Computed values

compound  space group  method  volume per atom [A^3/atom]
CaNi4Zn  F-43m  GGA-PBEsol  13.1
La2SeS2  Pnma  r²SCAN  26.2